formula  space group  method  result
ZnNbTi2  No. 139  DFT (r2SCAN)  volume 16.4 Å³/atom
RhNiCaSi2  No. 119  DFT (r2SCAN)  elastic constant (C11) 196 GPa; elastic constant (C12) 71.1 GPa; elastic constant (C13) 92.7 GPa; elastic constant (C33) 188 GPa; elastic constant (C44) 82.0 GPa; elastic constant (C66) 58.4 GPa